We ran harmonic transition-state theory on rev-vdW-DF2 on the surface reaction cyclo[CH(SiI₃)CHCHCHCH](ads) → Cp(ads) + SiI₃(ads) on Si-terminated hexagonal MoSi₂(101̄1) (remark: this method missed its lab check on barriers) and found that its log10 kf(200 °C) in s⁻¹ is 1.6, its log10 kf(300 °C) in s⁻¹ is 3.7, its log10 kf(400 °C) in s⁻¹ is 5.3 and its log10 of the fraction of gas-phase collisions with the surface that lead to reaction at 300 °C is -2.2. When the reaction Ir(CH2CHCH2)3* → Ir(CH2CHCH2)2(CH2CHCH)* + H* on Ir(211) precovered with 7.7 O per nm² (1.82 nm² cell) is calculated with harmonic transition-state theory on rev-vdW-DF2 (remark: this method missed its lab check on clean surfaces' barriers; may be too fast, as any rise to the separated fragments isn't counted), the log10 kf(200 °C) in s⁻¹ is 6.1, the log10 kf(300 °C) in s⁻¹ is 7.0, the log10 kf(400 °C) in s⁻¹ is 7.7 and the log10 of the reactive sticking probability at 300 °C, assuming no blocking by the layer is 0.0. We ran harmonic transition-state theory on RPBE//rev-vdW-DF2 on bond scission in COOH* to give CO* and OH* on ZrSi₂(021) with Si termination (axis convention c < a < b) (remark: the barrier may be too low, as DFT didn't follow the whole path) and found that its log10 kf(200 °C) in s⁻¹ is 7.2, its log10 kf(300 °C) in s⁻¹ is 8.4, its log10 kf(400 °C) in s⁻¹ is 9.4 and its log10 of the reverse rate coefficient in s⁻¹ per surface site at 300 °C, for unit coverages of the reacting species is 1.1. We ran harmonic transition-state theory on rev-vdW-DF2 on the surface reaction MoCl₅_ads → MoCl₄_ads + Cl_ads on Mo(321) with 7.2 × 10¹⁴ cm⁻² of preadsorbed Cl (1.11 nm² cell) (remark: this method missed its lab check on clean surfaces' barriers; the layer rearranges into a higher form than its reference, and a lower one may exist; the barrier may be too high, as the path starts above the reactants' lowest state; no saddle was found on the path) and found that its log10 kf(200 °C) in s⁻¹ is 9.9, its log10 kf(300 °C) in s⁻¹ is 10.5 and its log10 kf(400 °C) in s⁻¹ is 10.9. When the reaction Si3H8* → SiH3SiH2SiH2* + H* on Ni/Si-terminated NiSi(111) precovered with 1.9 Me-amd per nm² (1.54 nm² cell, Me-amd: N,N'-dimethylacetamidinate) is calculated with harmonic transition-state theory on RPBE//rev-vdW-DF2 (remark: the layer rearranges into a higher form than its reference, and a lower one may exist; an adsorbed state may be short-lived; it may split as it lands; the search may have missed a lower arrangement of the layer; the saddle is mainly another motion than the bond's breaking; may be too fast, as any rise to the separated fragments isn't counted; a reactant or product has no intact minimum; the reactant is unbound in this method, so this means little), the log10 kf(200 °C) in s⁻¹ is 8.4, the log10 kf(300 °C) in s⁻¹ is 9.0 and the log10 kf(400 °C) in s⁻¹ is 9.4. When the reaction Ru(C2H5)Cp(CO)2* → RuCp(CO)2* + C2H5* on Ru(0001) precovered with 7.5 NH per nm² (1.59 nm² cell) is calculated with harmonic transition-state theory on optB88-vdW//rev-vdW-DF2 (remark: the same calculation in rev-vdW-DF2 missed its lab check on clean surfaces' barriers; the layer has a lower arrangement that the search missed; may be too fast, as any rise to the separated fragments isn't counted), the log10 kf(200 °C) in s⁻¹ is 1.6, the log10 kf(300 °C) in s⁻¹ is 3.6 and the log10 kf(400 °C) in s⁻¹ is 5.0. When the surface reaction SiH₃Cl_ad → SiH₂Cl_ad + H_ad on Si-terminated Mo₃Si(110) in the presence of 7.4 coadsorbed Br per nm² (1.35 nm² cell) is calculated with harmonic transition-state theory on RPBE//rev-vdW-DF2 (remark: the layer rearranges into a higher form than its reference, and a lower one may exist; the reactant is unbound in this method, so this means little), the log10 kf(200 °C) in s⁻¹ is -7.9, the log10 kf(300 °C) in s⁻¹ is -4.6 and the log10 kf(400 °C) in s⁻¹ is -2.2. We ran harmonic transition-state theory on optB88-vdW//rev-vdW-DF2 on the surface step HCOOH* → HCO* + OH* on Rh (211) precovered by 1.7 (Cp) per nm² (1.78 nm² cell) (remark: the same calculation in rev-vdW-DF2 missed its lab check on clean surfaces' barriers; the search may have missed a lower arrangement of the layer) and found that its log10 kf(200 °C) in s⁻¹ is 5.9, its log10 kf(300 °C) in s⁻¹ is 7.0, its log10 kf(400 °C) in s⁻¹ is 7.7 and its log10 of the reverse rate coefficient in s⁻¹ per surface site at 300 °C, for unit coverages of the reacting species is 1.8.